formula & case & method & remark & electric quadrupole coupling constant C_Q of the O-17 nucleus [MHz] \\
\hline
amorphous InGaZnO4 of low density (5.24 g/cm³) & O atom (bonded to 1 In and 2 Ga; 2.99 Å from the defect) at interstitial H (charge -1; as H on metal; nearest metals In at 1.8 Å, In at 2.8 Å, Ga at 3.0 Å, Zn at 3.2 Å and In at 3.3 Å) & HSE06 on r2SCAN geometries & such values missed their lab check; a learned potential made the glass; usually not the lowest form at this charge; includes a lasting rearrangement of the glass & 4.82 \\